rhombohedral In6TeO12 (R-3, No. 148); r²SCAN; κ_L along the highest-κ direction at room temperature (r2SCAN, BTE): 6.09 W/m-K
tetragonal MgCdSi2As4 (I-4, No. 82); r²SCAN; κ_L along the highest-κ direction at room temperature (r2SCAN, BTE): 10.66 W/m-K
Ba3Hf2O7 (I4/mmm); r²SCAN; κ_L along the highest-κ direction at room temperature (r2SCAN, BTE): 5.12 W/m-K; r2SCAN gain in phonon thermal conductivity at room temperature with all elements monoisotopic: 0.21 %
Mg2Ge3O8 (C2/m); r²SCAN; κ_L along the highest-κ direction at room temperature (r2SCAN, BTE): 24.60 W/m-K
HgCd4S5 (I-4m2); r²SCAN; κ_L along the highest-κ direction at room temperature (r2SCAN, BTE): 2.86 W/m-K
tetragonal CuBe2GaS4 (I-42m, No. 121); r²SCAN; κ_L along the highest-κ direction at room temperature (r2SCAN, BTE): 21.30 W/m-K; r2SCAN gain in phonon thermal conductivity at room temperature with all elements monoisotopic: 2.23 %
tetragonal BiOBr (P4/nmm); r²SCAN+rVV10; κ_L along the highest-κ direction at room temperature (r2SCAN, BTE): 4.90 W/m-K
monoclinic calcium metaniobate (P2_1/c, No. 14); r²SCAN; κ_L along the highest-κ direction at room temperature (r2SCAN, BTE): 6.09 W/m-K
monoclinic TlYP2Se6 (P2_1, No. 4); r²SCAN+rVV10; κ_L along the highest-κ direction at room temperature (r2SCAN, BTE): 0.86 W/m-K
tetragonal Zn2GeSe4 (I-42m, No. 121); r²SCAN+rVV10; κ_L along the highest-κ direction at room temperature (r2SCAN, BTE): 9.22 W/m-K
monoclinic ScGa3N4 (Cm, No. 8); r²SCAN; κ_L along the highest-κ direction at room temperature (r2SCAN, BTE): 81.58 W/m-K
hexagonal BaSnSi3O9 (P-6c2, No. 188); r²SCAN; κ_L along the highest-κ direction at room temperature (r2SCAN, BTE): 4.48 W/m-K
monoclinic CsPN2 (C2/c, No. 15); r²SCAN; κ_L along the highest-κ direction at room temperature (r2SCAN, BTE): 47.76 W/m-K
monoclinic InAl2P3 (Cc, No. 9); r²SCAN; κ_L along the highest-κ direction at room temperature (r2SCAN, BTE): 26.09 W/m-K
monoclinic Ag2ZnIn2S5 (Cm, No. 8); r²SCAN; κ_L along the highest-κ direction at room temperature (r2SCAN, BTE): 1.88 W/m-K
rhombohedral potassium metaborate (R-3c, No. 167); r²SCAN; κ_L along the highest-κ direction at room temperature (r2SCAN, BTE): 1.13 W/m-K
tetragonal CuGaSnS4 (I-4, No. 82); r²SCAN+rVV10; κ_L along the highest-κ direction at room temperature (r2SCAN, BTE): 11.48 W/m-K
rhombohedral Sc6WO12 (R-3, No. 148); r²SCAN; κ_L along the highest-κ direction at room temperature (r2SCAN, BTE): 7.10 W/m-K
tetragonal MgCdZn2S4 (I-4, No. 82), temperature: 300; r²SCAN+rVV10; κ_L along the highest-κ direction at room temperature (r2SCAN, BTE): 10.17 W/m-K; κ_L (avg., isotopically pure, 300 K, r2SCAN-BTE): 10.14 W/m-K; 4ph scattering rate Γ_4ph normalised by the total rate for heat-carrying modes at room temperature (BTE with r2SCAN force constants): 14.5 %; r2SCAN BTE mean free path Λ_50 at 50% thermal conductivity accumulation at room temperature: 201.2 nm; κ_ph,a (300 K, r2SCAN BTE): 10.17 W/m-K; b-axis lattice thermal conductivity at room temperature from the Boltzmann transport equation with r2SCAN: 10.17 W/m-K
tetragonal Ga4GeSb2Se (I-42m, No. 121); r²SCAN+rVV10; κ_L along the highest-κ direction at room temperature (r2SCAN, BTE): 10.20 W/m-K
trigonal tungsten sulfoselenide (P-3m1, No. 164); r²SCAN+D4; κ_L along the highest-κ direction at room temperature (r2SCAN, BTE): 81.66 W/m-K
CsLaTe2 (R-3m); r²SCAN+rVV10; κ_L along the highest-κ direction at room temperature (r2SCAN, BTE): 2.08 W/m-K
CaZnSe2 (Pmn21); r²SCAN+rVV10; κ_L along the highest-κ direction at room temperature (r2SCAN, BTE): 3.84 W/m-K
rhombohedral ZnGaAsS (R3m, No. 160); r²SCAN; κ_L along the highest-κ direction at room temperature (r2SCAN, BTE): 20.41 W/m-K